Calculated properties

Calculations on Mg3Pt2Al in Fd-3m with r2SCAN yield a single-crystal elastic constant C11 of 188 GPa, a single-crystal elastic constant C12 of 69.1 GPa and a single-crystal elastic constant C44 of 51.3 GPa.

With r²SCAN+U, we obtain for CaV2(P2O7)2 in P-1 a single-crystal elastic constant C45 of 21.2 GPa, a single-crystal elastic constant C46 of 5.0 GPa and a single-crystal elastic constant C56 of 17.1 GPa.